{"compound": "TaC", "space_group": "Fm3̄m", "system": "phosphorus diffusing interstitially, equilibrium configuration P replacing C (host C ejected), highest transition state for diffusion in 3D, 2-fold C coordination", "method": "r2SCAN", "minimum P-C distance [Å]": 1.66, "distance from P to the nearest ideal C lattice site [Å]": 1.13, "jump length of P [Å]": 1.23}